DFT-PBEsol run on Al–Ga co-doped polar o-phase Hf₀.₅Zr₀.₅O₂ (Pca2_1) with Al on 3.12% and Ga on 3.12% of cation sites, compensated by vacancies on 1.56% of O sites, fully relaxed (zero stress), one Hf₁₅Zr₁₅AlGaO₆₃ SQS realization, single ferroelectric domain, Voigt axes 1 ∥ long lattice vector and 3 ∥ P counted from fluorite (remark: not checked against measurements) finished: stiffness coefficient C44 = 62 GPa, stiffness coefficient C55 = 58 GPa, stiffness coefficient C66 = 96 GPa
scalar-relativistic r²SCAN run on two-atom system of uncharged Ge and Xe in free space, energetically lowest electronic state obtained finished: highest occupied molecular orbital (HOMO) energy at r = 0.7 Å = -3.17 eV, highest occupied molecular orbital (HOMO) energy at r = 0.8 Å = -3.17 eV, highest occupied molecular orbital (HOMO) energy at r = 0.9 Å = -3.21 eV, highest occupied molecular orbital (HOMO) energy at r = 1 Å = -3.32 eV, highest occupied molecular orbital (HOMO) energy at r = 1.1 Å = -3.43 eV, highest occupied molecular orbital (HOMO) energy at r = 1.2 Å = -3.52 eV
rev-vdW-DF2 run on N₂ adsorbed on clean cubic TaN(100) (distorted), adsorbed without dissociation, 0.65/nm² (remark: the same calculation in r2SCAN+rVV10 missed its lab check; the thin slab distorts; the surface is metastable, as it has a lower form) finished: E_ads (negative for stable adsorption) = -0.52 eV
DD-PBE0 on r²SCAN geometries run on extra La atom in organosilicate low-k glass (SiCOH) with one methyl group bonded to each Si, charge state +2, EF at midgap, averaged over the lowest-energy site of each cell (remark: not checked against measurements; the glass is a bond-switching model) finished: solution energy relative to a free lanthanum atom = -3.69 eV
harmonic transition-state theory on RPBE//rev-vdW-DF2 run on the reaction BF* → B* + F* on Ir(111) finished: log10 k_fwd (s⁻¹) at 200 °C = -16.9, log10 k_fwd (s⁻¹) at 300 °C = -11.8, log10 k_fwd (s⁻¹) at 400 °C = -8.1, log10 of the reverse rate coefficient in s⁻¹ per surface site at 300 °C, for unit coverages of the reacting species = 7.8
DFT (r2SCAN) run on Al5W [P6322], Al on W's site paired with one W vacancy (remark: this method missed its lab check on diffusion in compounds; its lowest form is Al vacancy plus 2 × Al on W's site; uses lower magnetic states in which it wasn't relaxed) finished: defect formation energy (effective), E_f^eff, for the on-stoichiometry crystal at 300 °C = 3.16 eV
a collision-limit estimate on PBE0-D3(BJ) run on gas-phase reaction Zr(OMe)4(NHMe2) → Zr(OMe)4 + HNMe2 (remark: not checked against measurements) finished: log₁₀ of the upper-bound high-pressure-limit rate coefficient in s⁻¹ at 200 °C = 10.5, log₁₀ of the upper-bound high-pressure-limit rate coefficient in s⁻¹ at 300 °C = 11.7, log₁₀ of the upper-bound high-pressure-limit rate coefficient in s⁻¹ at 400 °C = 12.5
DFT (r2SCAN) run on O₂Si≡Si• centre near the SiO₂/Si(110) interface, 1.4 Å into the amorphous SiO2 from interface 1, total charge 0, reaction: Si-H + HF → Si-F + H2 (remark: one path at one site in one model; the products have a lower arrangement; not checked against measurements) finished: ΔE of the final state (reference: passivated site alone at q = 0 and free HF) = -0.99 eV
DFT-PBEsol run on Pca2₁ Hf₀.₅Zr₀.₅O₂ with 6.25% Si on the cation sites, (001)-oriented film at -3% epitaxial strain, biaxial, one Hf₁₅Zr₁₅Si₂O₆₄ special quasirandom structure, uniform switching in which polar layers become spacers and vice versa (remark: not checked against measurements) finished: ΔEsw (switching barrier) = 60.9 meV per formula unit, energy offset of the reversed-polarization state from the starting state, without dopant migration = 2.3 meV per formula unit, half of the polarisation reversal 2P_s along the c-axis = 56.7 μC/cm2
ωB97M-V/SMD//B3LYP-D4 run on Si–O bond cleavage in Si(OSiH₃)(OH)₂-OSiH₃ (a cluster model of SiO₂) by NH₃ in aqueous solution, plus 3 explicit H2O, etchant conc. 1 M, proceeding associatively (remark: this method missed its lab check) finished: electronic energy change on forming the reactant complex from the isolated reactants = -52.8 kJ mol⁻¹, ΔE_elec of TS1 (Si-N formation) vs. separated reactants = -21.2 kJ mol⁻¹, electronic energy ΔE of the first intermediate (an adduct) with the separated reactants as zero = -43.2 kJ mol⁻¹, electronic energy of transition state 2, where the silicon–oxygen bond forms, relative to infinitely separated reactants = -0.5 kJ mol⁻¹, relative electronic energy of the second intermediate (adduct, separated reactants set to zero) = -8.0 kJ mol⁻¹, TS3 electronic energy relative to the sum of the isolated reactant energies (3-fold H transfer) = 37.9 kJ mol⁻¹
PBE0-D3(BJ) run on gaseous MoCl4(OH) finished: electric dipole moment = 1.31 D, E_HOMO = -7.65 eV, calculated frontier orbital energy gap = 2.53 eV, E_ZPE = 50.9 kJ mol⁻¹, molar entropy under standard conditions of pressure, 298 K = 414 J/(mol K), harmonic IR peak position of the most intense band = 710 cm-1
DFT (r2SCAN) run on Ce-doped t-HfO₂ (P42/nmc, 6.25% Ce on cation sites), in-plane cell vectors of the polar phase's (111) plane scaled by 0% biaxial strain, own orientation of lowest energy, one special quasi-random Hf₃₀Ce₂O₆₄ cell (remark: the same calculation in r2SCAN+rVV10 missed its lab check) finished: energy difference from the polar Pca2_1 film, E − E_film(Pca2_1) = 70.0 meV per formula unit